Computed values

amorphous InGaZnO4 with a low mass density of 5.24 g cm⁻³, Ga atom (bonded to 4 O; 2.41 Å from the defect) at interstitial H (charge -1; as a hydroxyl; nearest metals Ga at 2.4 Å, Zn at 2.5 Å, Ga at 2.6 Å, Zn at 2.6 Å and Zn at 3.0 Å) by DFT-r2SCAN (remark: not checked against measurements; a learned potential made the glass; metals trap two of the electrons, and in HSE06 such forms are almost never as stable as charge +1; includes a lasting rearrangement of the glass; without the cell's charged background, about 0.2 eV higher per unit of positive charge; with the core hole its sign may differ) → initial-state chemical shift of the Ga 1s binding energy from its mean in the defect-free film 0.11 eV, Ga 1s binding energy shift in the initial-state approximation, relative to the same atom without the defect 0.19 eV